Simulation summary

* strontium scandium niobium oxide Sr2ScNbO6 [Fm-3m, cubic]: BEEF-vdW wavenumber of the lowest-lying optical phonon at the Brillouin zone centre (negative if imaginary) -140.7 cm⁻¹